| crystal | space group | case | functional | remark | result |
|---|---|---|---|---|---|
| bare Ir(111) | - | C atom (in CO; bonded to O, and to Ir of the surface; one of 2 alike) of reacted Cr(CO)6 (split into C4CrO4 (on Ir) and 2 × CO (on Ir)), coverage 0.98 per nm² | PBEsol ΔSCF on r2SCAN+rVV10 geometries | not checked against measurements; other products may be lower | ΔBE(C 1s) vs. C bonded to O and Cr in Cr(CO)<sub>6</sub>(g), bare-surface work function added -1.77 eV |
| gas-phase dissociation PdCp(OH) → Pd(OH) + Cp | - | - | PBE0-D3(BJ)//ωB97X-D3(BJ) | not checked against measurements; a ground state's spin is unsure | BDE at 0 K 2.27 eV |
| N2H4 adsorbed on Ru(0001) precovered with 6.9 Cl per nm² | - | 1.02 nm² cell | rev-vdW-DF2 | - | shortest N-Ru distance (adsorbate N, surface Ru) 2.16 angstrom; N–H bond distance in the adsorbate 1.03 angstrom; N–N bond length in the adsorbate 1.46 angstrom |
| InGaZnO4 | P2/m | N on O's site next to Si on Ga's site, Ga and Zn ordered in rows, charge +1, spin 1/2, on the O site with 2 Ga and 2 Zn at a mean 2.03 Å, about C1 symmetry, nucleus: Zn with 4 O at 1.94 to 1.98 Å, 2.59 Å from the atom with the most spin | DD-PBE0 on HSE06 geometries | - | ⁶⁷Zn quadrupolar coupling constant C<sub>Q</sub> -6.71 MHz; integrated spin magnetization in the atom's Voronoi volume 0.010 electrons |
| an adlayer of atomic C on Al-terminated θ-CuAl2(001) | - | 1.46 nm² cell | RPBE//rev-vdW-DF2 | not checked against measurements; the surface itself rearranges; lies above a mixture of thinner and denser layers in rev-vdW-DF2 | average formation energy per adsorbed species at 5.5 per square nanometre, relative to CH<sub>4</sub> and H<sub>2</sub> in the gas phase 2.28 eV |
| ZnCl<sub>2</sub>(100) (δ polymorph) | - | reaction Zn* + 2 Cl* + 2 N2H4(g) → Zn vacancy + ZnCl2(N2H4)2(g) at a top Zn atom (originally bonded to 4 Cl), 1.82 nm² cell | ωB97M-V//r2SCAN+rVV10 | not checked against measurements | overall reaction energy per removed atom 0.50 eV |
| HfN | Fm-3m | Si migration by the vacancy mechanism, on Hf's site, paired with a vacancy of Hf | r²SCAN | - | Q<sub>Bader</sub>(Si), lowest-energy state 2.90 e; m_Si, lowest-energy state 0.0 μB; relaxation volume in the lowest-energy state -5.9 Å^3; nearest silicon-nitrogen separation in the lowest-energy state 1.84 angstrom |
| antipolar orthorhombic (Pbca) ZrO2 with Cd on 9.38% of the cation sites and compensating vacancies on 4.69% of the O sites | - | stress-free, one quasi-random Zr29Cd3O61 cell | r²SCAN | not checked against measurements | shortest axis of the pseudocubic unit cell 5.077 angstrom; intermediate-length cell edge in the pseudocubic setting 5.146 angstrom; length of the longest pseudocubic cell edge 5.228 angstrom |
| entrance-channel complex of the gas-phase Al(CH<sub>3</sub>)<sub>2</sub>Cl + Cl → Al(CH<sub>2</sub>)(CH<sub>3</sub>)Cl + HCl abstraction | - | doublet | ωB97M-V//ωB97X-D3(BJ) | not checked against measurements | ΔH_298 with respect to the isolated reactants -182.2 kJ/mol |
| clean C54-TiSi<sub>2</sub>(001) | - | reaction [C4H9S]* + MoCl5 → Cl* + [C4H9S]MoCl4 at a full inhibitor layer of butanethiol (bound by BuSH → C4H9S* + H*; 5.1 per nm²), 1.57 nm² cell | r2SCAN+rVV10 | not checked against measurements; other bonds change too; the slab has a lower form | adsorbed-product state energy with respect to the isolated reactants -1.86 eV; overall energy change of reaction from isolated reactants to isolated products -0.17 eV |
| reaction Si(CH3)(OC(CH3)(CHC(CH3)(O)))* → acac* + SiCH3* on Co(0001) | - | acac: acetylacetonate | RPBE//rev-vdW-DF2 | not checked against measurements | reaction energy E<sub>rxn</sub>, non-interacting separate adsorbates 0.04 eV |
| 4H-SiC | - | C self-interstitial, 4H polytype, charge -2, on the C site with 4 Si at 1.89 Å | r²SCAN | - | Bader atomic charge at a single C site (distance to defect centre: 2.4 Å) -2.72 e; Bader atomic charge at a single C site (distance to defect centre: 2.6 Å) -2.73 e; Bader atomic charge at a single C site (distance to defect centre: 2.7 Å) -2.73 e; Bader atomic charge at a single Si site (distance to defect centre: 2.9 Å) 2.75 e; Bader atomic charge at a single C site (distance to defect centre: 2.9 Å) -2.77 e; Bader atomic charge at a single C site (distance to defect centre: 3.0 Å) -2.77 e |
| δ-Ni2Al3 | P-3m1 | - | RPBE//rev-vdW-DF2 | - | harmonic formation enthalpy at 298 K -0.593 eV/atom |
| gas-phase reaction Ti(SiMe3)Cl3 → TiCl3 + SiMe3 | - | - | PBE0-D3(BJ) | not checked against measurements | ΔH<sub>diss</sub>(298 K) of the bond 175.8 kJ/mol; entropy of reaction, ΔS<sub>rxn</sub> (T = 298 K, P = 1 bar) 178 J/(mol K) |
| amorphous HfO<sub>2</sub> surface at a coverage of 6.7 OH per nm² | - | N atom (bonded to N and C, and to Hf of the surface) of intact adsorbed benzotriazole, coverage 0.84 per nm² | r2SCAN ΔSCF on r2SCAN+rVV10 geometries | its lab check passed, but had no case like this; one small patch, and a learned potential made the glass | binding energy E<sub>b</sub> of the nitrogen 1s level with respect to the vacuum level of the surface without adsorbates (calibrated to one measured line) 404.65 eV |
| freestanding ZrO<sub>2</sub> membrane with (100) faces and 7 cation layers, derived from the antipolar orthorhombic Pbca polymorph | - | indexed on a 10.1 × 5.3 × 5.1 Å cell, bare | r2SCAN+rVV10 | this method missed its lab check | expansion (+) or contraction (−) of the 1–2 cation layer spacing relative to bulk (numbering starts at the face with the higher vacuum level) -3.3 %; expansion (+) or contraction (−) of the 2–3 cation layer spacing relative to bulk (numbering starts at the face with the higher vacuum level) 9.8 %; expansion (+) or contraction (−) of the 3–4 cation layer spacing relative to bulk (numbering starts at the face with the higher vacuum level) -0.4 %; expansion (+) or contraction (−) of the 4–5 cation layer spacing relative to bulk (numbering starts at the face with the higher vacuum level) 0.2 %; expansion (+) or contraction (−) of the 5–6 cation layer spacing relative to bulk (numbering starts at the face with the higher vacuum level) 0.2 %; expansion (+) or contraction (−) of the 6–7 cation layer spacing relative to bulk (numbering starts at the face with the higher vacuum level) -2.2 % |